DFT results

Formula & Space group & Method & Formation energy [eV atom⁻¹] \\
\hline
Zn$_{3}$SeTe$_{2}$ & P3m1, #156 & GGA-PBE & -0.52 \\